DFT results

* [MoO₃(C₇H₄O₃)(H₂O)]2- in aqueous media, octahedral, singlet, ligand bound by 1 carboxyl O and 1 phenolic O; ligand, in any protonation state: salicylate: B3LYP-D4/C-PCM with 12 explicit outer waters mean interatomic distance from Mo to the ligand's phenolic O 2.105 Å, mean length of the Mo–O bonds to the ligand's carboxyl donors 2.176 Å, average Mo–O(oxo) bond length 1.751 Å, d_avg(Mo–OH₂) 2.380 Å, number of H-bonds donated to outer-shell waters 2, no. of H-bonds accepted from outer H₂O 8